{"formula": "ZrB2", "sg": "P6/mmm", "case": "Ag migration by the vacancy mechanism, on Zr's site, paired with a vacancy of Zr", "xc": "optB86b-vdW on r²SCAN geometries", "remark": "not checked against measurements; activation energies built on it missed their lab check", "activation energy for migration within the (001) plane [eV]": 4.67, "Em (3D), upper bound [eV]": 8.30, "highest saddle-point energy for solute jumps, relative to the most stable solute–vacancy pair [eV]": 0.72}
{"formula": "C", "sg": "Fd3̄m, No. 227", "case": "nearest-neighbor Be_C–Si_C pair, lowest-energy structure taken separately for each charge", "xc": "HSE06 hybrid DFT", "relaxation volume in charge state 0 [Å³]": 8.6, "formation energy sensitivity to equibiaxial tensile strain in the (001) plane for the defect with charge 0, ∂E_form/∂ε [meV/%]": -442, "strain derivative of the defect formation energy for uniaxial stress along [110] (tensile strain positive), charge state 0, minimum over defect orientations [meV/%]": -346, "strain derivative of the defect formation energy for uniaxial stress along [110] (tensile strain positive), charge state 0, maximum over defect orientations [meV/%]": -91}